First-principles data

At the r²SCAN+D3(BJ) level, a neutral missing Se atom (v_Se) in Ta₂Se (P4/nmm) (periodic cell with 24 atoms) shows an average outward relaxation of the first-neighbor shell around the defect of -0.036 Å and a max. displacement of host atoms of 0.078 Å.
At the GGA-PBEsol level, a neutral P-on-Al antisite in Al4Sb3P (P-42m) (under -1% of biaxial strain in the (001) plane, 32-atom cell) shows an average outward relaxation of the first-neighbor shell around the defect of 0.051 Å and a max. displacement of host atoms of 0.218 Å.
According to r2SCAN meta-GGA, a neutral Mg vacancy in MgHgSeTe (R3m) (28-atom cell) has an average outward relaxation of the first-neighbor shell around the defect of -0.015 Å and a max. displacement of host atoms of 0.352 Å.
At the r2SCAN meta-GGA level, a neutral missing Te atom (v_Te) in ordered Cd₀.₂₅Hg₀.₇₅Te (P4̄3m) (periodic cell with 32 atoms) shows an average outward relaxation of the first-neighbor shell around the defect of -0.453 Å and a max. displacement of host atoms of 0.880 Å.